DFT results

Formula & Space group & System & Theory & Remark & Result \\
\hline
SnHfO4 & Cmmm & on the lattice of SnGeO4 & GGA-PBEsol & - & mean nearest-neighbour (NN) spacing 1.974 Å; Hf-site bond length averaged over the 6 nearest neighbours 1.993 Å \\
Hf2ZrGeSi2N8 & C2 & +2% uniaxial strain along [010], other dimensions held & GGA-PBEsol & - & mean nearest-neighbour (NN) spacing 1.816 Å; minimum distance from Si to its nearest neighbors 1.715 Å; longest Si–neighbour distance in the first coordination sphere 1.775 Å \\
WGeSi & Cmcm & +2% biaxial strain parallel to (010), zero out-of-plane strain & r²SCAN & - & mean nearest-neighbour (NN) spacing 2.625 Å; minimum distance from W to its nearest neighbors 2.657 Å; longest W–neighbour distance in the first coordination sphere 2.721 Å \\
Ti$_{6}$CN$_{5}$ & C2/m & +3% biaxial strain parallel to (001), zero out-of-plane strain & GGA-PBE & - & mean nearest-neighbour (NN) spacing 2.139 Å; minimum distance from N to its nearest neighbors 2.139 Å; longest N–neighbour distance in the first coordination sphere 2.226 Å \\
AgCuPdSn & F-43m & fixed AgCuNiSn cell & GGA-PBE & - & mean nearest-neighbour (NN) spacing 2.727 Å; Pd-site bond length averaged over the 8 nearest neighbours 2.727 Å \\
GeSiO$_{4}$ & Cc & +1.6% equibiaxial strain in (001) & GGA-PBE & doubtful & mean nearest-neighbour (NN) spacing 1.663 Å; minimum distance from O to its nearest neighbors 1.637 Å; longest O–neighbour distance in the first coordination sphere 1.773 Å \\
Bi$_{2}$RuFeO$_{6}$ & R3 & +1% biaxial strain parallel to (0001), zero out-of-plane strain & GGA-PBEsol & - & mean nearest-neighbour (NN) spacing 2.081 Å; minimum distance from Fe to its nearest neighbors 1.985 Å; longest Fe–neighbour distance in the first coordination sphere 2.132 Å \\
MoO3 & - & sheet, +1.5% biaxial strain in its plane & GGA-PBEsol & - & mean nearest-neighbour (NN) spacing 1.764 Å; z$_{max}$ − z$_{min}$ of the atomic positions 6.174 Å; minimum distance from Mo to its nearest neighbors 1.673 Å; longest Mo–neighbour distance in the first coordination sphere 2.176 Å \\
BaSrZr$_{2}$O$_{6}$ & Pm & fixed BaSrTi$_{2}$O$_{6}$ cell & GGA-PBEsol & - & mean nearest-neighbour (NN) spacing 2.106 Å; Zr-site bond length averaged over the 6 nearest neighbours 1.980 Å \\
CrPdOSe & Pm & [100] axis strained by +3%, remaining dimensions unchanged & DFT-LDA & - & mean nearest-neighbour (NN) spacing 2.068 Å; minimum distance from O to its nearest neighbors 1.941 Å; longest O–neighbour distance in the first coordination sphere 2.042 Å \\
NbPt$_{3}$S$_{6}$Se$_{2}$ & P2/m & -3% biaxial strain parallel to (100), zero out-of-plane strain & PBE+D3(BJ) & - & mean nearest-neighbour (NN) spacing 2.415 Å; minimum distance from Nb to its nearest neighbors 2.438 Å; longest Nb–neighbour distance in the first coordination sphere 2.469 Å \\
Li$_{2}$FeO$_{2}$ & P-3m1 & fixed Li$_{2}$MnO$_{2}$ cell & GGA-PBEsol & - & mean nearest-neighbour (NN) spacing 1.989 Å; Fe-site bond length averaged over the 6 nearest neighbours 2.214 Å \\
TiWN & P3m1 & on the lattice of TiWC & GGA-PBEsol & - & mean nearest-neighbour (NN) spacing 2.092 Å; N-site bond length averaged over the 6 nearest neighbours 2.101 Å \\
TiTa$_{2}$NbC$_{4}$ & Cm & +3% biaxial strain parallel to (010), zero out-of-plane strain & GGA-PBEsol & - & mean nearest-neighbour (NN) spacing 2.231 Å; minimum distance from Ti to its nearest neighbors 2.223 Å; longest Ti–neighbour distance in the first coordination sphere 2.261 Å \\
GaAlSe3 & Imma & on the lattice of GaAlS3 & GGA-PBEsol & - & mean nearest-neighbour (NN) spacing 2.325 Å; avg. 1NN shell distance (Se site) 2.405 Å \\
GeBi$_{2}$S$_{2}$Te$_{2}$ & - & isolated sheet, ε$_{yy}$ = +3.2%, other strain components zero, y in-plane and ⊥ shortest lattice vector & GGA-PBEsol & - & mean nearest-neighbour (NN) spacing 2.825 Å; z$_{max}$ − z$_{min}$ of the atomic positions 10.52 Å; minimum distance from S to its nearest neighbors 2.529 Å; longest S–neighbour distance in the first coordination sphere 2.763 Å \\
Pt$_{8}$Ge$_{3}$Si$_{5}$ & Pm & +1% biaxial strain parallel to (001), zero out-of-plane strain & GGA-PBE & - & mean nearest-neighbour (NN) spacing 2.455 Å; minimum distance from Si to its nearest neighbors 2.413 Å; longest Si–neighbour distance in the first coordination sphere 2.994 Å \\
Zr$_{6}$AlSiC$_{4}$ & P-6m2 & fixed Ti$_{6}$AlSiC$_{4}$ cell & GGA-PBEsol & - & mean nearest-neighbour (NN) spacing 2.227 Å; avg. 1NN shell distance (Zr site) 2.168 Å \\
WMoTe$_{4}$ & - & isolated sheet, strained +0.8% along both in-plane axes & r²SCAN & - & mean nearest-neighbour (NN) spacing 2.732 Å; z$_{max}$ − z$_{min}$ of the atomic positions 3.567 Å; minimum distance from W to its nearest neighbors 2.731 Å; longest W–neighbour distance in the first coordination sphere 2.734 Å \\
HgSbO$_{2}$ & R-3m & - & GGA-PBE & - & mean nearest-neighbour (NN) spacing 2.505 Å; unit cell dimension a 3.417 Å; O-site bond length averaged over the 6 nearest neighbours 2.488 Å \\
antimony sulfide (Sb$_{2}$S$_{3}$) & C2/m & +3% biaxial strain parallel to (001), zero out-of-plane strain & PBE+D3(BJ) & - & mean nearest-neighbour (NN) spacing 2.514 Å; minimum distance from Sb to its nearest neighbors 2.483 Å; longest Sb–neighbour distance in the first coordination sphere 2.858 Å \\
FePt$_{3}$Si$_{4}$ & R3 & fixed FeCo$_{3}$Si$_{4}$ cell & GGA-PBEsol & - & mean nearest-neighbour (NN) spacing 2.259 Å; Pt-site bond length averaged over the 13 nearest neighbours 2.534 Å \\
VO2(B) & C2/m & +5.4% shear strain between [010] and [001] & GGA-PBEsol & - & mean nearest-neighbour (NN) spacing 1.803 Å; minimum distance from O to its nearest neighbors 1.702 Å; longest O–neighbour distance in the first coordination sphere 2.234 Å \\
CsP$_{4}$F$_{13}$ & I-4 & [001] axis strained by -2.25%, remaining dimensions unchanged & GGA-PBE & - & mean nearest-neighbour (NN) spacing 1.755 Å; minimum distance from P to its nearest neighbors 1.610 Å; longest P–neighbour distance in the first coordination sphere 1.647 Å \\
HfZrTaO6 & P3m1 & +2.25% shear strain between [11-20] and [0001] & GGA-PBE & - & mean nearest-neighbour (NN) spacing 2.171 Å; minimum distance from Hf to its nearest neighbors 2.180 Å; longest Hf–neighbour distance in the first coordination sphere 2.212 Å \\
rhombohedral KNbO3 & R3m & - & GGA-PBEsol & doubtful & mean nearest-neighbour (NN) spacing 2.055 Å; shortest interatomic distance involving Nb 1.883 Å \\
VWO$_{4}$ & Cmmm & fixed NbWO$_{4}$ cell & GGA-PBEsol & - & mean nearest-neighbour (NN) spacing 2.020 Å; V-site bond length averaged over the 6 nearest neighbours 2.028 Å \\
Sr$_{3}$HfTiO$_{7}$ & I4mm & [001] axis strained by +1.5%, remaining dimensions unchanged & GGA-PBEsol & - & mean nearest-neighbour (NN) spacing 2.139 Å; minimum distance from O to its nearest neighbors 1.931 Å; longest O–neighbour distance in the first coordination sphere 2.113 Å \\
stannic oxide (SnO$_{2}$) & P4$_{2}$/nmc & fixed ZrO$_{2}$ cell & GGA-PBE & - & mean nearest-neighbour (NN) spacing 2.064 Å; Sn-site bond length averaged over the 4 nearest neighbours 2.064 Å \\
In$_{2}$CrO$_{6}$ & P-31m & [0001] axis strained by +3%, remaining dimensions unchanged & GGA-PBEsol & - & mean nearest-neighbour (NN) spacing 1.925 Å; minimum distance from O to its nearest neighbors 1.852 Å; longest O–neighbour distance in the first coordination sphere 1.852 Å \\
WMoO$_{6}$ & - & isolated sheet, strained +1.6% along both in-plane axes & GGA-PBEsol & doubtful & mean nearest-neighbour (NN) spacing 1.770 Å; minimum distance from W to its nearest neighbors 1.684 Å; longest W–neighbour distance in the first coordination sphere 2.102 Å \\
Ti2Nb3N5 & C2/m & +2% uniaxial strain along [100], other dimensions held & r²SCAN & - & mean nearest-neighbour (NN) spacing 2.148 Å; minimum distance from Nb to its nearest neighbors 2.195 Å; longest Nb–neighbour distance in the first coordination sphere 2.242 Å \\